First-principles data

Crystal & Space group & System & Theory & Remark & Result \\
\hline
Fe₂Co₃Mn & P4mm, #99 & - & SevenNet-0 (machine-learned potential) & without LO-TO splitting & ω_max(Γ) 330 cm⁻¹ \\
ZnN₆ & C2, #5 & under uniaxial strain of +1% in the [100] direction & DFT-r2SCAN & - & E_strain 0.073 meV atom⁻¹; uniaxial tensile stress (negative in compression) 0.173 GPa \\
ordered Zr₀.₇₅Ti₀.₂₅Se₀.₅Te₁.₅ & P2/m, #10 & biaxially strained by +2% in the (001) plane & mBEEF & - & electronic DOS in a window of about ±0.4 eV centered on the Fermi energy 0.287 states/eV per atom \\
Sn₇S₂Se₂Te₃ & C2/m, #12 & using the Pb₇S₂Se₂Te₃ cell parameters & DFT-r2SCAN & - & average distance from each atom to its closest neighbor 2.972 angstrom; mean distance d_avg of the 6 nearest atoms from the Sn site 3.145 angstrom \\
ordered Ge₀.₃Si₀.₇ & Imm2, #44 & under uniaxial strain of -0.5% in the [010] direction & DFT-PBEsol & - & E_strain 0.246 meV atom⁻¹; uniaxial tensile stress (negative in compression) -0.759 GPa \\
TiNb2Pt & P42/mmc & - & DFT (LDA) & - & ΔHf -0.5 eV atom⁻¹ \\
NbTiGe & I4/mmm & on the lattice of HfTiGe & HSE12s & without LO-TO splitting & ω_max(Γ) 354 cm⁻¹ \\
ordered Al₂Se₀.₅S₂.₅ & P1, #1 & - & PET-OMAD-S+D3(BJ) (machine-learned potential) & - & atomic volume 21 Å³/atom \\
WAg₂ & Immm, #71 & - & EAM (force field) & - & min. optical phonon freq. at Γ (imag. as negative) 85.88 cm⁻¹ \\
LaYInCd & F4̄3m, #216 & - & MACE-MPA-0 (machine-learned potential) & - & ΔHf -0.4 eV atom⁻¹ \\
Al₃P₂N & P4̄m2, #115 & - & TASK & - & conduction-band effective mass 0.35 m₀ \\
Zr₂FeHg & P4/mmm, #123 & - & MN12-SX & - & magnetization M 0.2 Bohr magnetons per atom \\
SiCl₃ & R3̄, #148 & - & optPBE-vdW & - & atomic volume 29 Å³/atom \\
ordered Ag₂Si₀.₅Ge₀.₅Te₃ & Cm, #8 & - & DFT-r2SCAN & - & mean bond length at the Ge site for 4-fold coordination 2.677 angstrom; mean bond length at the Si site for 4-fold coordination 2.570 angstrom \\
KSO₄ & P1̄, #2 & - & rSCAN & - & calculated E_gap 4.6 eV \\
Ca2ZnAl & Cmcm & - & r2SCAN+D3(BJ)-ATM & - & atomic volume 24 Å³/atom \\